DFT results

InGaZnO₄ with an amorphous structure, O atom (bonded to 1 Ga and 2 Zn; 3.90 Å from the defect) at an O vacancy holding one H (charge -1; as H on metal; the missing O was bonded to 3 In and 1 Zn; nearest metals Zn at 1.6 Å, In at 1.9 Å, In at 2.4 Å, In at 2.4 Å and Ga at 3.5 Å) by HSE06 on r²SCAN geometries (remark: such values missed their lab check; a learned potential made the glass; metals trap two of the electrons, and in HSE06 such forms are almost never as stable as charge +1) => nuclear quadrupole coupling constant C_Q of ¹⁷O 5.98 MHz